- silanol-terminated SiO2 (α-cristobalite, (101) face) with 4.9 single ≡Si–OH sites per nm², C atom (in C4H13N2OZr; bonded to 3 H and N; C-N 1.45 Å) of the adsorbed product of the step O-Zr(NMe2)3* + H2O → O-Zr(NMe2)2(OH)* + HNMe2 (earlier: Zr(NMe2)4 binds at O-H and loses NMe2 as HNMe2), θ = 0.61 nm⁻²: r2SCAN ΔSCF on r2SCAN+rVV10 geometries (remark: not checked against measurements; the product may have lower forms) C 1s core-level shift relative to C bonded to 3 H and N in gas-phase Zr(NMe2)4 0.66 eV, initial-state component of the C 1s chemical shift with respect to carbon bonded to 3 H and one N in gaseous tetrakis(dimethylamino)zirconium 1.14 eV, final-state (screening) part of the C 1s shift (relative to C bonded to 3 H and N in gaseous Zr(NMe2)4) -0.48 eV